Simulation summary

Ge2IBr3 (P-3m1)
functional: rVV10
remark: doubtful
direction-averaged hole mass mh (harmonic mean): 0.974 m0

RbCsI2S6 (Pm)
functional: WC
remark: doubtful
direction-averaged hole mass mh (harmonic mean): 1.329 m0

CdYAsSe (R3m, #160)
functional: r2SCAN
direction-averaged hole mass mh (harmonic mean): 1.487 m0

Cu2CdSiO4 (C2/m, #12)
functional: PBEsol
remark: doubtful
direction-averaged hole mass mh (harmonic mean): 1.883 m0

Hf2TeSe4S2 (C2, #5)
functional: r²SCAN+rVV10
remark: doubtful
direction-averaged hole mass mh (harmonic mean): 0.511 m0

Te4Sb3AsI4 (Cm, #8)
functional: LDA
direction-averaged hole mass mh (harmonic mean): 0.573 m0

ordered SiSe1.75S0.25 (P3m1, #156)
functional: rVV10
direction-averaged hole mass mh (harmonic mean): 0.413 m0
G_Hill: 24.24 GPa
Young's modulus E in the Hill approximation: 60.42 GPa
ω_max(Γ) of the simulation cell: 449.4 cm^-1
E_mix (ref. SiS2 and SiSe2, both P-3m1): 7.475 meV atom⁻¹
ν (Hill average): 0.246

Ba2SrW2O9 (R-3m, #166)
functional: r2SCAN
remark: doubtful
direction-averaged hole mass mh (harmonic mean): 1.653 m0

ordered BeMg0.5Hg0.5Se2 (I-4, #82)
functional: mTASK
direction-averaged hole mass mh (harmonic mean): 0.424 m0

Cd5ZnSSe5 (R3, #146)
functional: PBEsol
direction-averaged hole mass mh (harmonic mean): 0.199 m0
G_Hill: 16.96 GPa
Young's modulus E in the Hill approximation: 46.12 GPa
single-crystal elastic constant C11: 79.16 GPa
single-crystal elastic constant C12: 46.46 GPa

CsCaLaCl6 (P312)
functional: LDA
remark: doubtful: it relaxed to a cell whose proportions differ from the given one's by over 8%
direction-averaged hole mass mh (harmonic mean): 2.076 m0
G_Hill: 4.72 GPa
Young's modulus E in the Hill approximation: 12.61 GPa
single-crystal elastic constant C11: 30.27 GPa
single-crystal elastic constant C12: 20.19 GPa

LiTaNb2O8 (Cm, #8)
functional: optB86b-vdW
remark: doubtful
direction-averaged hole mass mh (harmonic mean): 3.780 m0

La3HF2Cl6 (Cm, #8)
functional: HSE06+D3(BJ)
remark: doubtful
direction-averaged hole mass mh (harmonic mean): 3.557 m0

BiP3S6 (P21/m, #11)
functional: r²SCAN+D3(BJ)
direction-averaged hole mass mh (harmonic mean): 0.626 m0
ω_max(Γ) of the simulation cell: 527.1 cm^-1

CsNa2SbSe3S (Cm, #8)
functional: PBEsol
direction-averaged hole mass mh (harmonic mean): 1.415 m0
G_Hill: 7.28 GPa
Young's modulus E in the Hill approximation: 19.14 GPa
ω_max(Γ) of the simulation cell: 357.5 cm^-1
E_mix (ref. CsNa2SbSe4 and CsNa2SbS4, both I-42m): 0.490 meV atom⁻¹
ν (Hill average): 0.314

Sc3InO6 (R-3, #148)
functional: r2SCAN
direction-averaged hole mass mh (harmonic mean): 2.471 m0

ordered Mg0.25Cd0.75Se0.5Te0.5 (Cmm2, #35)
functional: r2SCAN
direction-averaged hole mass mh (harmonic mean): 0.304 m0

Na2MgZrSe4 (P2/m, #10)
functional: mTASK
direction-averaged hole mass mh (harmonic mean): 0.574 m0

Sr2Li2SSeF2 (P4mm, #99)
functional: r2SCAN
remark: doubtful
direction-averaged hole mass mh (harmonic mean): 0.892 m0

RbTlPdF3Br (Pm, #6)
functional: r2SCAN
remark: doubtful
direction-averaged hole mass mh (harmonic mean): 2.460 m0

GaAlS3 (Cmc21, #36)
functional: r²SCAN+D3(BJ)
direction-averaged hole mass mh (harmonic mean): 1.061 m0

ordered Mg0.5Zn1.5OS (C2, #5)
functional: rMS-RPBEl
direction-averaged hole mass mh (harmonic mean): 0.598 m0

CaHgC4N4S4 (I-4)
functional: rVV10
remark: doubtful
direction-averaged hole mass mh (harmonic mean): 3.199 m0

chalcopyrite LiInS2 (I-42d)
functional: TASK
direction-averaged hole mass mh (harmonic mean): 0.827 m0